Computed values

crystal, space group, method, result
KRuF4, "Cmcm, No. 63", "r²SCAN linear response, Monte Carlo", Néel temperature from linear-response theory 40 K
LiMn2Ti3O8, "C2/m, No. 12", r²SCAN+U, total magnetic moment per atom 0.00 μB per atom